DFT results

CsHS (cesium bisulfide) (space group I4/m, no. 87) by r²SCAN+D3(BJ) → minimum optical phonon frequency ω_min at the Γ point (imaginary modes negative) 38.73 cm^-1, mean clamped-ion dielectric constant 3.292, directionally averaged long-wavelength refractive index 1.815, birefringence Δn (n_e − n_o) -0.035
AgSn3 (space group P4/mmm) by hybrid DFT (HSE06) (remark: without LO-TO splitting) → highest-frequency Γ mode without LO–TO splitting 99 cm^-1
Al3NiTa2 (space group P6_3/mmc, no. 194) by SevenNet-l3i5 (machine-learned potential) → minimum optical phonon frequency ω_min at the Γ point (imaginary modes negative) 76.81 cm^-1
MgCd4Se5 (space group R3m), +2.4% biaxial strain in the (0001) plane by vdW-DF-cx → calculated smallest valence-to-conduction band gap at the same k-point 0.600 eV
YAlSi (space group P-6m2) by r²SCAN+D3(BJ)-ATM → ΔH_f -0.69 eV per atom
MgMo2Se4 (space group Fd-3m) by PBEsol+SOC (remark: not the ground state) → DOS within ~0.4 eV of E_F 0.416 states/eV per atom, maximum local spin moment 2.354 μB, highest atom-resolved orbital moment m_L in absolute value 0.035 μB
AgLi4Br5 (space group R3m, no. 160) by DFT (r2SCAN) → ΔH_f -1.57 eV per atom
SnAu3Sr2 (space group R-3m, no. 166) by DFT (PBEsol) → elastic constant C33 120.6 GPa, elastic constant C44 26.64 GPa, Drude ħω_p (rms average over x, y and z) 5.237 eV, ω_p (basal plane) 4.689 eV, Drude plasma energy ħω_p along the c axis 6.188 eV, mean ρ_0 × λ over crystal directions 14.59 10⁻¹⁶ Ω m²
In3P2Sb (space group Imm2) by DFT (r2SCAN) → mass per unit volume 5.112 g/cm³, mean nearest-neighbour distance 2.601 angstrom, lattice parameter a 4.324 angstrom, b 12.98 angstrom, c 6.115 angstrom, mean distance between the antimony site and the 4 closest atoms 2.800 angstrom
MnAgCuSiTe4 (space group I-4, no. 82) by DFT (r2SCAN) → magnetic moment per atom 0.62 Bohr magnetons per atom
MoPtAl2 (space group P4/mmm) by hybrid DFT (HSE06) → DOS within ~0.2 eV of E_F 0.488 states/eV per atom, average band velocity magnitude at E_F 3.736 10⁵ m/s
Ti4HfS10 (space group C2/m, no. 12), biaxially strained by +1.6% in the (001) plane, cell otherwise fixed by hybrid DFT (HSE06) → calculated smallest valence-to-conduction band gap at the same k-point 1.101 eV